According to r²SCAN+rVV10, the band of the antisymmetric deformation of CH3 bonded to Si (mixed with the umbrella of CH3 bonded to N; 7 modes per cell) at the reacting site before the step SiMe3* → SiMe2* + Me* (earlier: SiMe3(NMe2) dissociates at its bond to NMe2) on bare Al(111) surface (1.1 nm² surface cell) (remark: such values missed their lab check in r2SCAN+rVV10) has a harmonic frequency ω of the band's lowest-frequency mode of 1426 cm⁻¹ and a position of the band's highest-lying mode in the harmonic approximation of 1452 cm⁻¹.
According to r²SCAN, Ti in place of Ru at the RuAl(110) / TaN(0001) (WC-type, Ta-terminated) coincidence interface (Ru replaced by a solute atom 1.0 Å from the interface, coverage one solute per 1.51 nm², 6 and 10 surface cells matched, relative rotation 24.7°, TaN strained 1.6% and -0.5%) (remark: not checked against measurements; an idealized interface, with no sites tried inside the TaN) has a segregation energy relative to a substitutional site in bulk RuAl (negative = favorable segregation) of 0.20 eV.
At the r²SCAN ΔSCF on r²SCAN+rVV10 geometries level, an N atom (in NH; bonded to H, and to O of the surface; accepting an H bond from O) of reacted atomic N (turned into NH (with H from the slab, on O)) on (101) surface of α-cristobalite SiO2 with a single-silanol density of 4.9 nm⁻² (adsorbed at a surface density of 0.61 × 10¹⁴ per cm²) (remark: its lab check passed, but had no case like this; other products may be lower; less sure, as electrons probably drifted into a level that the hole pulls down; about the mean of a spin-split line) shows a BE(N 1s) relative to E_vac of the surface prior to adsorption (single-line experimental calibration) of 406.78 eV.
At the PBEsol ΔSCF on HSE06 geometries level, a Si atom (bonded to 2 O at 1.59 to 1.67 Å, 1 C at 2.02 Å and 1 Si at 2.63 Å; 1.4 Å from the defect's centre; 1.5 Å into the amorphous SiO2 from the interface at the C face (000-1) of 4H-SiC) at an O vacancy (charge 0; 2.5 Å into the amorphous SiO2 from the interface at the C face (000-1) of 4H-SiC) in a stack of SiO2 on the basal planes of 4H-SiC (remark: atoms' shifts narrowly missed their lab check; one small model of the interface; the frozen core made Si's shifts 12% too large in test molecules) shows a defect-induced shift in the Si 2p binding energy of the same atom of -0.37 eV, a Si 2p initial-state shift referenced to the same atom without the defect of 0.12 eV and a Si 2p chemical shift due to final-state effects, relative to the same atom in the defect-free system of -0.49 eV.
According to ωB97M-V/SMD//B3LYP-D4, aqueous Sn-O scission with HF2⁻ as the etching species (Sn(OH)-OSnOH cluster for SnO) (microsolvated by 3 extra waters, 1 mol/L etchant, metal binds the entering ligand first) (remark: this method missed its lab check; no saddle was found, so a constrained structure stands in for it; includes the metal's uptake of water; the metal may hold too few waters; forms with a further bridge, which can be much lower, were left out) has an electronic energy of the third saddle point (Sn-O breaking) relative to the separated-reactant limit of -147.2 kJ/mol.
According to harmonic transition-state theory on RPBE//rev-vdW-DF2, the formation of NH2* and HF* from NH3* and F* on the silicon-terminated HfSi(210) surface (indexed with b < c < a) has a log10 k_fwd (s⁻¹ per site, unit coverages) at 200 °C of -9.8, a log10 k_fwd (s⁻¹ per site, unit coverages) at 300 °C of -6.0, a log10 k_fwd (s⁻¹ per site, unit coverages) at 400 °C of -3.4 and a base-10 logarithm of the per-site reverse rate constant in s⁻¹ at 300 °C and unit coverages of 10.0.
At the PBE0-D3(BJ)/SMD//B3LYP-D4 level, Si–Si backbond rupture by HF in an aqueous medium at a Si(100) site modeled as SiH2-Si on an edge of a Si10 cage with H termination (with 3 extra explicit water molecules and 1 M etchant, via an associative route) (remark: this method missed its lab check; rough, as its top isn't a saddle) shows a Δ‡G at 25 °C (greatest increase from the reactants or any preceding local minimum) of 97.1 kJ/mol and a log10 of the reaction rate per bond in 1/s from the Eyring equation at 25 °C with 1 M etchant of -4.2.
At the r²SCAN+rVV10 level, the band of the antisymmetric deformation of CH3 bonded to C (4 modes per cell) at the reacting site after the step O-H* + AlEt3 → O-AlEt2* + C2H6 on hydroxylated monoclinic HfO2(-111), with 2.3 terminal OH and 2.3 bridging OH per nm² (1.3 nm² cell) (remark: not checked against measurements; the product may have lower forms) shows an IR band intensity per simulation cell (electric field along the surface normal) of 4.9 km/mol.
At the rev-vdW-DF2 level, a 3-atom Co cluster on bare α-MoO3(010) (lowest form found, unreacted with the surface) (remark: the same calculation in r2SCAN+rVV10 missed its lab check; an atom lies within the surface; includes the cost of raising sunken adatoms to the surface) shows a cluster binding energy per atom vs. separated adatoms on the surface (positive = bound) of -0.48 eV.
At the CCSD(T)//ωB97X-D3(BJ) level, the gas-phase dissociative electron attachment e⁻ + InMe2(OAc) → InMe(OAc) + CH3⁻ (remark: not checked against measurements) shows a thermodynamic threshold energy at 0 K of 2.75 eV.
According to HSE, rhenium incorporated on the gallium sublattice (Re(Ga)) in beta-Ga2O3 (6-coordinate Ga site, mean Ga–O bond length 2.00 Å, spin-only moments 0 μB (charge +4) and 1 μB (charge +3), charge +4 in a higher-lying local minimum) has a (+4/+3) CTL above the VBM of 0.41 eV and a (+4/+3) CTL below the CBM of 3.80 eV.
At the r²SCAN on HSE06 geometries level, carbon incorporated on the oxygen sublattice complexed with silicon incorporated on the zirconium sublattice (C(O)–Si(Zr)) in monoclinic ZrO2 (charge -1, spin 1/2, on the O site with 4 Zr at a mean 2.21 Å, about C1 symmetry, nucleus: C with 1 Si at 1.86 Å and 3 Zr at 2.35 to 2.57 Å, part of the defect and with the most spin) (remark: this charge is never the stable one; in a test radical the isotropic part was over 25% off the all-electron value) shows a carbon-13 contact hyperfine coupling of 106 MHz and an axial component b of the carbon-13 hyperfine tensor (A∥ = a + 2b) of 60.8 MHz.